{"compound": "hexagonal W₂Ir₃Co₃", "space_group": "No. 187", "method": "PET-OMat-S (machine-learned potential)", "bulk modulus B_0 [GPa]": 297}
{"compound": "monoclinic MoPt₃S₈", "space_group": "No. 12", "system": "at the lattice parameters of MoPt₃Se₈", "method": "rev-vdW-DF2", "remark": "doubtful: the average over energy may be far from the value at the Fermi level itself, and can even change the other way", "D(E) averaged from about 0.4 eV below to about 0.4 eV above E_F [states/eV per atom]": 0.380}
{"compound": "Ni3Si", "space_group": "Fm-3m", "system": "on the lattice of Fe3Si", "method": "SCAN+rVV10", "D(E) averaged from about 0.2 eV below to about 0.2 eV above E_F [states/eV per atom]": 0.677, "Fermi-surface average of v_F [10⁵ m/s]": 4.517, "maximum local spin moment [μB]": 0.000}
{"compound": "orthorhombic Cu₃Al₂Sn", "space_group": "No. 38", "system": "at the lattice parameters of Cu₃In₂Sn", "method": "BEEF-vdW", "D(E) averaged from about 0.2 eV below to about 0.2 eV above E_F [states/eV per atom]": 0.376}